Calculated properties

At the HSE06 level, N substituting for O (NO) in rutile tin dioxide (P4_2/mnm, tetragonal) (charge +1, spin 1, about Cs symmetry, nucleus: Sn with 5 O at 1.99 to 2.06 Å and 1 N at 2.43 Å, 2.43 Å from the atom with the most spin) (remark: this charge is never the stable one; the isotropic part lacks core polarization) shows an A(¹¹⁹Sn) principal value (smallest in magnitude) of 282 MHz, an intermediate-magnitude principal value of the ¹¹⁹Sn hyperfine tensor of 302 MHz and a tin-119 hyperfine tensor eigenvalue with the largest absolute value of 303 MHz.